Calculated properties

CuNb8Si2S16F6 (P-3m1) by vdW-DF3-opt2 => net moment 0.00 μB/atom
ZnSiTeO6 (P312, no. 149) by DFT-r2SCAN => net moment 0.00 μB/atom